reaction of adsorbed MoCl5 with adsorbed Si to give adsorbed MoCl4 and adsorbed SiCl on Mo(110) pre-covered with 10.7 Si atoms per nm², A = 1.12 nm² | optB88-vdW//rev-vdW-DF2 (remark: the same calculation in rev-vdW-DF2 missed its lab check on clean surfaces' barriers; an adsorbed state may be short-lived; it may split as it lands; the saddle has no imaginary mode on a rigid slab; the barrier may be too low, as DFT didn't follow the whole path; DFT didn't follow the whole path) | activation barrier from the separately adsorbed reactants 0.44 eV
amorphous In-Ga-Zn oxide (In:Ga:Zn = 2:2:1), Ga atom (bonded to 4 O; 3.11 Å from the defect) at interstitial H (charge +1; as a hydroxyl; nearest metals In at 2.6 Å, In at 2.8 Å, In at 2.9 Å, In at 3.0 Å and Ga at 3.1 Å) | r2SCAN (remark: not checked against measurements; a learned potential made the glass; without the cell's charged background, about 0.2 eV higher per unit of positive charge; with the core hole its sign may differ) | initial-state Ga 1s binding-energy shift (relative to its element's mean in the defect-free film) -0.14 eV | initial-state Ga 1s binding-energy shift (relative to the same atom without the defect) 0.03 eV
amorphous InGaZnO4 (cooled at 270 K/ps), Zn atom (bonded to 4 O; 3.87 Å from the defect) at an O vacancy holding one H (charge +1; as H on metal; the missing O was bonded to 2 In and 2 Ga; nearest metals Ga at 1.9 Å, In at 2.2 Å, Ga at 2.6 Å, In at 2.8 Å and In at 3.5 Å) | r2SCAN (remark: such values missed their lab check; a learned potential made the glass) | quadrupole coupling C_Q of ⁶⁷Zn 16.8 MHz | field-gradient asymmetry η 0.72
an adlayer of atomic O on Ni(111), 0.85 nm² cell | rev-vdW-DF2 (remark: not checked against measurements) | mean formation energy per adsorbate (15.3 per nm², against O2(g)) -1.48 eV | mean formation energy per adsorbate (16.5 per nm², against O2(g)) -1.31 eV
silicon nitride Si-N scission by HF2⁻ with NH4⁺ (aqueous, cluster model Si(OH)3-NHSiH3), 3 extra explicit H2O, [preassociated etchant] = 1 M, associative alternative to the lowest-energy path found | LC-ωPBE-D3(BJ)/SMD//B3LYP-D4 (remark: this method missed its lab check; ωB97M-V's Si-N barriers are far below those from measured etch rates) | Gibbs energy barrier at 25 °C (largest rise from the reactants or any minimum reached first) 63.3 kJ/mol
amorphous In2O3, O atom (neighbours In at 2.08 Å (which has 5 O), In at 2.13 Å (5 O), In at 2.38 Å (6 O), In at 2.64 Å (6 O); 3.89 Å from the defect) at an O vacancy (charge 0; the missing O was bonded to 4 In; nearest metals In at 1.8 Å, In at 2.2 Å, In at 2.9 Å, In at 3.0 Å and In at 3.1 Å), 1 eV broadening, energy scale calibrated to ZnO's measured peak | r2SCAN with a full core hole (remark: such values missed their lab check; a learned potential made the glass; it may ionize in a larger cell; includes a lasting rearrangement of the glass) | onset of the O K-edge absorption (where the cross-section reaches 0.25 Mb) 530.83 eV | centroid of the O K-edge absorption (over 528 to 548 eV) 538.17 eV | peak energy of the O K-edge absorption (1st of 4 peaks) 532.5 eV | peak energy of the O K-edge absorption (2nd of 4 peaks) 537.7 eV | peak energy of the O K-edge absorption (3rd of 4 peaks) 540.0 eV | peak energy of the O K-edge absorption (4th of 4 peaks) 543.4 eV
gas-phase reaction HMe-amd → CH3NC(CH3)NCH2 + H2, HMe-amd: N,N'-dimethylacetamidine | rev-vdW-DF2//PBE0-D3(BJ) (remark: the same calculation in ωB97M-V missed its lab check on main-group barriers) | activation enthalpy at 298 K (one step) 271.8 kJ/mol
low-cristobalite SiO2 (101) facet carrying trimethylsilyloxy groups at 2.4/nm² and OH at 2.4/nm², C atom (in a molecule with no bond to the surface; bonded to 3 H and C) of intact adsorbed acetic acid, at a coverage of 0.61/nm² | HSE06 ΔSCF on r2SCAN+rVV10 geometries (remark: not checked against measurements; one of several forms of this termination; at best metastable, as a reacted form is lower) | core-level C 1s binding-energy shift (relative to C bonded to 3 H and C in gaseous AcOH) -0.97 eV
lone iridium adatom at a B step on Ir(111) whose edge has copper in every second site | RPBE (remark: the adatom is metastable, as it's lower once it enters or rearranges the surface; the added element's arrangement is assumed) | energy at the step's foot relative to the terrace -0.739 eV
Σ3 ATGB with boundary planes (11-1) and (-1-15) and tilt axis [1-10] in cubic rock-salt TiC | r2SCAN (remark: not checked against measurements) | work of separation to the crystal's plain, relaxed faces 6.57 J/m² | work of cleaving the perfect crystal on the boundary's planes 8.96 J/m²
acid-base equilibrium [Si(C2H4NO2)(OH)4]⁻ + H2O ⇌ H⁺ + [Si(C2H4NO2)(OH)5]²⁻ in water, ligand, in any protonation state: glycinate | ωB97M-V/SMD//B3LYP-D4 with 12 explicit outer waters plus a DLPNO-CCSD(T) correction found without them (remark: the same calculation in ωB97M-V/SMD missed its lab check; the method's mean absolute error on like measurements is 1.9 log units) | pKa at 25 °C 15.0
Si (silicon), Tl at a substitutional site (Tl_Si), q = -1, defect density 1×10²⁰ cm⁻³, without phonon-carrier scattering | HSE06 (partly with r2SCAN force constants) + T-matrix and Boltzmann transport (remark: the same calculation in r2SCAN missed its lab check on dopants that give free carriers) | mean phonon-defect scattering rate from the force-constant change alone (1 THz) 0.027 ns⁻¹ | mean phonon-defect scattering rate from the force-constant change alone (1.5 THz) 0.14 ns⁻¹ | mean phonon-defect scattering rate from the force-constant change alone (2 THz) 0.51 ns⁻¹ | mean phonon-defect scattering rate from the force-constant change alone (3 THz) 10 ns⁻¹ | mean phonon-defect scattering rate from the force-constant change alone (4 THz) 110 ns⁻¹ | mean phonon-defect scattering rate from the force-constant change alone (6 THz) 60 ns⁻¹
amorphous 2:3:1 indium-gallium-zinc oxide, Ga atom (neighbours O at 1.87, 1.89, 1.92 and 2.00 Å; H at 1.68 Å; nearest metal Ga at 2.94 Å; 1.68 Å from the defect) at an O vacancy holding two H (charge +2; as one H on metal and a hydroxyl; the missing O was bonded to 1 In and 2 Ga; nearest metals Ga at 2.0 Å, In at 2.0 Å, Ga at 2.5 Å, Zn at 3.5 Å and Ga at 3.5 Å) | r2SCAN (remark: such values missed their lab check; a learned potential made the glass) | quadrupole coupling C_Q of ⁷¹Ga 15.7 MHz | field-gradient asymmetry η 0.53
dissociative electron ionisation of an isolated CF3CHFCHF2 molecule giving neutral CHF2CHCF3, F⁺ and 2 outgoing electrons, parent molecule: 1,1,1,2,3,3-hexafluoropropane | CCSD(T)//ωB97X-D3(BJ) | thermochemical threshold energy at 0 K 22.02 eV
4H-silicon carbide [P63mc], Pt atom occupying a C lattice site (Pt_C), 1×10²⁰ cm⁻³ neutral defects on carbon k sites in 4H | PBEsol (partly with r2SCAN force constants) + T-matrix and Boltzmann transport (remark: the same calculation in r2SCAN missed its lab check; from a small supercell, whose images affect the defect strongly) | mean phonon-defect scattering rate (2 THz) 12 ns⁻¹ | mean phonon-defect scattering rate (3 THz) 1100 ns⁻¹ | mean phonon-defect scattering rate (4 THz) 140 ns⁻¹ | mean phonon-defect scattering rate (6 THz) 78 ns⁻¹ | mean phonon-defect scattering rate (8 THz) 120 ns⁻¹ | mean phonon-defect scattering rate (12 THz) 150 ns⁻¹
single Al atom on freestanding graphene with an alternating N/O-substituted divacancy of 4 rim atoms | r2SCAN+rVV10 (remark: this method missed its lab check) | binding energy (at its deepest site, against the free atom, positive if bound) 3.89 eV | energy relative to bulk Al (at its deepest site) -0.15 eV | energy relative to an adatom on the pristine sheet (at its deepest site) -2.82 eV
TiH(NH2)Cl* → TiH(NH2)* + Cl* on N/Ti-terminated TiN(100) | optB88-vdW//rev-vdW-DF2 (remark: the same calculation in rev-vdW-DF2 missed its lab check) | activation barrier from the adsorbed reactant 1.22 eV
zinc blende Si0.5Ge0.5 [F-43m], vacancy on the Si sublattice adjacent to a P atom occupying a Ge lattice site (V_Si–P_Ge), ordered alloy, lowest-energy configuration for each charge state | HSE06 (remark: not checked against measurements) | transition level above valence band (+1/0) 0.13 eV | pressure coefficient of the transition level's height above the valence band (+1/0) -26 meV/GPa | pressure coefficient of the transition level's depth below the conduction band (+1/0) 9 meV/GPa
gas-phase reaction AlH2(MeCp) → AlH(MeCp) + H | CCSD(T)//PBE0-D3(BJ) (remark: not checked against measurements) | reaction enthalpy at 298 K 336.4 kJ/mol
BN [F-43m], interstitial Cu, charge -1, no free-carrier scattering, 1e20 defects/cm³ | HSE06 (partly with r2SCAN force constants) + T-matrix and Boltzmann transport (remark: the same calculation in r2SCAN missed its lab check on dopants that give free carriers; the defect's scattering is probably a little low; from a small supercell, whose images affect the defect strongly) | mean phonon-defect scattering rate (3 THz) 1.5 ns⁻¹ | mean phonon-defect scattering rate (4 THz) 9.2 ns⁻¹ | mean phonon-defect scattering rate (6 THz) 380 ns⁻¹ | mean phonon-defect scattering rate (8 THz) 200 ns⁻¹ | mean phonon-defect scattering rate (12 THz) 210 ns⁻¹ | mean phonon-defect scattering rate (16 THz) 190 ns⁻¹
the gas-phase reaction Ir(dmap)3 → Ir(dmap)2 + dmap, dmap: 1-dimethylamino-2-propoxo | ωB97M-V//PBE0-D3(BJ) (remark: not checked against measurements; the functionals disagree widely) | bond dissociation enthalpy at 298 K 236.2 kJ/mol | Gibbs energy of reaction at 298 K and 1 bar 157 kJ/mol | Gibbs energy of reaction at 500 K and 1 bar 104 kJ/mol | Gibbs energy of reaction at 700 K and 1 bar 52 kJ/mol
lone Al atom on a substrate-free pristine 1T-PtSe2 single layer | RPBE on r2SCAN+rVV10 geometries (remark: not checked against measurements; may not be converged) | barrier to pass through the sheet from its deepest site 2.20 eV
ZB InAs, Er substitutional on In, neutral, defect concentration 1 × 10²⁰ cm⁻³ | r2SCAN + T-matrix and Boltzmann transport (remark: this method missed its lab check; the host's gap nearly or wholly closes in this functional) | mean phonon-defect scattering rate (0.5 THz) 0.21 ns⁻¹ | mean phonon-defect scattering rate (1 THz) 9.5 ns⁻¹ | mean phonon-defect scattering rate (1.5 THz) 54 ns⁻¹ | mean phonon-defect scattering rate (2 THz) 22 ns⁻¹
GaAs (gallium arsenide), Ga-on-As antisite (Ga_As), charge -1, spin 1/2, about C3v symmetry, nucleus: Ga with 4 As at 2.46 Å, 6.23 Å from the atom with the most spin, mean of 3 alike | DD-PBE0 on HSE06 geometries | net spin on the atom (in its Voronoi cell) 0.018 electrons